Computed values

Compound & Space group & Method & Remark & net magnetization [μ_B/atom] \\
\hline
YCuF$_{6}$ & No. 166 & DFT (PBEsol) & doubtful & 0.25 \\
NdCuSi & P4/nmm & AM05+U+SOC & - & 1.09 \\